r2SCAN+rVV10 predicts that ordered ZnSb0.5As0.5(001) surface (P212121, #19) has a surface energy σ of 0.6 J/m^2. r2SCAN predicts that ThNi2Al3(10-10) surface (P6/mmm, #191) (non-spin-polarized) has a surface energy σ of 1.6 J/m^2. r2SCAN predicts that TiMnH(110) surface (P4/nmm, #129) has a surface energy σ of 2.0 J/m^2. r2SCAN gives the (0001) surface of Mg2Ti3O8 (R-3m) a surface energy σ of 0.7 J/m^2. r2SCAN predicts that the (0001) surface of Li3LaAs2 (P-3m1) has a surface energy σ of 0.6 J/m^2. r2SCAN gives MnAl3N4(110) surface (Cm, #8) a surface energy σ of 2.0 J/m^2. r2SCAN gives the (100) surface of SrO2 (I4/m) a surface energy σ of 0.3 J/m^2. r2SCAN gives the (110) surface of CaF2 (Fm-3m) a surface energy σ of 0.7 J/m^2. As measured, CaF2 (Fm-3m) has a surface energy of 0.45 J/m² (298 K). r2SCAN gives the (10-1) surface of YZr4O9 (P1) a surface energy σ of 0.9 J/m^2. r2SCAN+U predicts that the (100) surface of Sr3Ca5Mn8O24 (Pmc21) (remark: may be polar) has a surface energy σ of 1.3 J/m^2. r2SCAN+rVV10 gives Cs2Ba3Bi4(031) surface (P21/c, #14) a surface energy σ of 0.5 J/m^2. r2SCAN predicts that TiSi7C8(11-20) surface (P3m1, #156) has a surface energy σ of 2.5 J/m^2. r2SCAN gives LiBe4P3(0001) surface (R-3m, #166) a surface energy σ of 0.5 J/m^2. r2SCAN predicts that β-strontium dibromide(211) surface has a surface energy σ of 0.3 J/m^2. r2SCAN+rVV10 predicts that CuSe4S2Br2(100) surface (P-1, #2) has a surface energy σ of 0.2 J/m^2. PBEsol gives Zr4V3CrAs4(101) surface (Pm, #6) a surface energy σ of 2.0 J/m^2. r2SCAN predicts that the (01-18) surface of NbMn2C2 (R-3m) has a surface energy σ of 1.8 J/m^2. r2SCAN predicts that the (110) surface of Fe2CoPd (Fm-3m) has a surface energy σ of 1.8 J/m^2. r2SCAN predicts that Sr4Tc5O15(001) surface (P4/m, #83) has a surface energy σ of 1.2 J/m^2. r2SCAN predicts that NaSiBO4(11-20) surface (P63, #173) has a surface energy σ of 1.1 J/m^2. r2SCAN gives ordered Mg0.25Zn0.75O(110) surface (Pm-3m, #221) a surface energy σ of 1.4 J/m^2. r2SCAN predicts that the (102) surface of KFeO2 (Pbca) has a surface energy σ of 0.9 J/m^2. r2SCAN+rVV10 gives V4SbTe3(20-21) surface (P63/mmc, #194) a surface energy σ of 0.9 J/m^2. r2SCAN predicts that the (130) surface of RuCuZn2 (Cmcm) has a surface energy σ of 1.8 J/m^2.